{"formula": "Cu6Al (10-11) surface", "sg": "R-3m", "case": "slab thickness = 11.2 Å", "xc": "WC", "remark": "doubtful: it includes the strain energy of another functional's geometry", "surface energy [J/m²]": 1.77}
{"formula": "Rb2ReBr6 (110) surface", "sg": "Fm-3m", "case": "slab thickness = 11.1 Å", "xc": "DFT-r2SCAN", "remark": "not the ground state", "net magnetic moment [μB per atom]": 0.33}